{"compound": "Cs2K2Cd3O5", "space_group": "P-1", "system": "element: O", "method": "r2SCAN", "average O 1s screening shift [eV]": 0.94}